{"formula": "Ca3 Mg2 Ni13", "sg": "R-3m", "xc": "DFT-r2SCAN", "shear elastic modulus [GPa]": 60.0, "modulus of elasticity [GPa]": 154, "transverse contraction ratio": 0.29, "volumetric mass density [g/cc]": 6.25, "K [GPa]": 121, "elastic anisotropy index Aᵁ": 0.19}